Within r2SCAN, BiSbAs2 (space group Pm) is found to have a unit cell dimension a of 4.460 angstrom, a length of lattice vector b of 4.127 angstrom, a unit-cell parameter c of 6.081 angstrom, a calculated density of 7.170 g cm⁻³, a nearest-neighbor distance averaged over all atoms of 2.738 angstrom and an average bond length from As to its 6 closest atoms of 3.062 angstrom.